Calculated properties

daubréelite (iron chromium sulfide)
functional: AM05
compressional wave velocity vp: 5.64 km/s
S-wave velocity VS: 3.04 km/s
Debye temperature TD: 399 K
experimental value: Debye temperature 250 K (cubic spinel, Moessbauer Debye temperature, Moessbauer spectroscopy)